| Compound | System | Theory | Remark | Log10 of the rate constant of molecular desorption in s⁻¹ (150 °C) |
|---|---|---|---|---|
| bare TiN(100) | (ethylcyclopentadienyl)(pyrrolyl)ruthenium adsorbed on a full inhibitor layer of acetylacetone (enol) (bound by Hacac → C5H7O2* + ½ H2; 3.4 per nm²), less one molecule per cell,, 1.78 nm² cell | transition-state theory on rev-vdW-DF2//r2SCAN+rVV10 | not checked against measurements; with estimated vibrations | 12.4 |